{"formula": "wurtzite AlN with 8.33% Ca and 4.17% V on the cation sublattice", "case": "no applied stress, one SQS realization with cell contents Al42Ca4V2N48, uniformly poled (one domain)", "xc": "PBEsol", "remark": "the same calculation in r2SCAN+rVV10 missed its lab check", "piezo coefficient d33 [pm/V]": 8.9, "piezo coefficient d31 [pm/V]": -3.6, "piezo coefficient d15 [pm/V]": -3.5, "d33,f of a substrate-clamped film along the c axis [pm/V]": 5.95}
{"formula": "polar orthorhombic (Pca21) ZrO2 with Fe on 6.25% of the cation sites and compensating vacancies on 1.56% of the O sites", "case": "stress-free, one quasi-random Zr30Fe2O63 cell, single domain, axis 1 the long one and 3 along the polarization as counted from fluorite", "xc": "r²SCAN+rVV10", "remark": "not checked against measurements", "piezo coefficient d33 [pm/V]": -1.6, "piezo coefficient d31 [pm/V]": -2.1, "piezo coefficient d32 [pm/V]": -3.6, "piezo coefficient d15 [pm/V]": -2.5, "piezo coefficient d24 [pm/V]": 11.1, "d33,f of a substrate-clamped film along the c axis [pm/V]": -3.45}
{"formula": "polar orthorhombic HfO2 (space group Pca2_1) with 12.5% of the cations replaced by Lu and 12.5% by Nb", "case": "mechanically free, single Hf24Lu4Nb4O64 SQS, monodomain, long axis as 1, polarization as 3, sign of P taken from the fluorite reference", "xc": "LDA", "remark": "not checked against measurements", "piezo coefficient d33 [pm/V]": -2.6, "piezo coefficient d31 [pm/V]": -2.0, "piezo coefficient d32 [pm/V]": -1.8, "piezo coefficient d15 [pm/V]": -2.1, "piezo coefficient d24 [pm/V]": 8.6, "d33,f of a substrate-clamped film along the c axis [pm/V]": -3.95}
{"formula": "Hf0.5Zr0.5O2:Sn (Pca2₁, Sn on 18.8% of cation sites)", "case": "mechanically free, single Hf13Zr13Sn6O64 SQS, monodomain, long axis as 1, polarization as 3, sign of P taken from the fluorite reference", "xc": "PBEsol", "remark": "not checked against measurements; uncertain, as one strain is very soft", "piezo coefficient d33 [pm/V]": -5.2, "piezo coefficient d31 [pm/V]": -13.6, "piezo coefficient d32 [pm/V]": -0.9, "piezo coefficient d15 [pm/V]": -8.7, "piezo coefficient d24 [pm/V]": 4.3}
{"formula": "polar orthorhombic HfO2 (space group Pca2_1) with 12.5% of the cations replaced by Y and 12.5% by Nb", "case": "mechanically free, single Hf24Y4Nb4O64 SQS, monodomain, long axis as 1, polarization as 3, sign of P taken from the fluorite reference", "xc": "PBEsol", "remark": "not checked against measurements", "piezo coefficient d33 [pm/V]": -2.4, "piezo coefficient d31 [pm/V]": -4.0, "piezo coefficient d32 [pm/V]": -2.0, "piezo coefficient d15 [pm/V]": -3.5, "piezo coefficient d24 [pm/V]": 9.6, "d33,f of a substrate-clamped film along the c axis [pm/V]": -4.26}
{"formula": "polar orthorhombic Hf0.5Zr0.5O2 (space group Pca2_1) with 3.12% of the cations replaced by Al and 1.56% of the anions replaced by F", "case": "mechanically free, single Zr16Hf15AlO63F SQS, monodomain, long axis as 1, polarization as 3, sign of P taken from the fluorite reference", "xc": "r2SCAN", "remark": "not checked against measurements", "piezo coefficient d33 [pm/V]": -1.6, "piezo coefficient d31 [pm/V]": -4.9, "piezo coefficient d32 [pm/V]": -2.2, "piezo coefficient d15 [pm/V]": -4.8, "piezo coefficient d24 [pm/V]": 7.4, "d33,f of a substrate-clamped film along the c axis [pm/V]": -3.56}
{"formula": "Pca21-phase ZrO2 with Ge on 6.25% of cation sites, the Ge dopants taking adjacent cation planes normal to the polar phase's c axis in succession", "case": "fully relaxed Zr30Ge2O64 supercell, single-domain, x_1 along the long axis and x_3 along P, with P referenced to fluorite", "xc": "r2SCAN", "remark": "not checked against measurements; uncertain, as one strain is very soft", "piezo coefficient d33 [pm/V]": -1.0, "piezo coefficient d31 [pm/V]": -3.9, "piezo coefficient d32 [pm/V]": -7.5, "piezo coefficient d15 [pm/V]": -19.5, "piezo coefficient d24 [pm/V]": 11.5}
{"formula": "wurtzite Al0.83Sc0.17N with Lu on 8.33% of the cation sites", "case": "stress-free, one quasi-random Al36Sc8Lu4N48 cell, single domain", "xc": "LDA", "remark": "the same calculation in r2SCAN+rVV10 missed its lab check", "piezo coefficient d33 [pm/V]": 18.1, "piezo coefficient d31 [pm/V]": -6.8, "piezo coefficient d15 [pm/V]": -3.0, "d33,f of a substrate-clamped film along the c axis [pm/V]": 10.25}
{"formula": "wurtzite Al0.75Sc0.25N with 2.08% of the anions replaced by P", "case": "no applied stress, one SQS realization with cell contents Al36Sc12PN47, uniformly poled (one domain)", "xc": "HSE06", "remark": "the same calculation in r2SCAN+rVV10 missed its lab check", "piezo coefficient d33 [pm/V]": 14.2, "piezo coefficient d31 [pm/V]": -5.2, "piezo coefficient d15 [pm/V]": -2.3, "d33,f of a substrate-clamped film along the c axis [pm/V]": 8.95}
{"formula": "wurtzite GaN with 4.17% Zn and 4.17% Sn on the cation sublattice", "case": "no applied stress, one SQS realization with cell contents Ga44Zn2Sn2N48, uniformly poled (one domain)", "xc": "LDA", "remark": "the same calculation in r2SCAN+rVV10 missed its lab check", "piezo coefficient d33 [pm/V]": 3.0, "piezo coefficient d31 [pm/V]": -1.6, "piezo coefficient d15 [pm/V]": -3.6, "d33,f of a substrate-clamped film along the c axis [pm/V]": 2.17}
{"formula": "Hf0.5Zr0.5O2 in the polar orthorhombic Pca2_1 structure with La replacing 6.25% of the cations and O vacancies on 1.56% (compensating) and 3.12% (uncompensated) of the O sites", "case": "mechanically free, single Hf15Zr15La2O61 SQS, monodomain, long axis as 1, polarization as 3, sign of P taken from the fluorite reference", "xc": "r²SCAN+rVV10", "remark": "not checked against measurements", "piezo coefficient d33 [pm/V]": -3.6, "piezo coefficient d31 [pm/V]": -1.8, "piezo coefficient d32 [pm/V]": -2.9, "piezo coefficient d15 [pm/V]": -3.4, "piezo coefficient d24 [pm/V]": 6.1, "d33,f of a substrate-clamped film along the c axis [pm/V]": -5.13}
{"formula": "wurtzite ZnO with Li on 8.33% of the cation sites and Sc on 8.33% of the cation sites", "case": "stress-free, one quasi-random Zn40Li4Sc4O48 cell, single domain", "xc": "LDA", "remark": "the same calculation in r2SCAN+rVV10 missed its lab check", "piezo coefficient d33 [pm/V]": 17.8, "piezo coefficient d31 [pm/V]": -8.0, "piezo coefficient d15 [pm/V]": -12.9, "d33,f of a substrate-clamped film along the c axis [pm/V]": 7.77}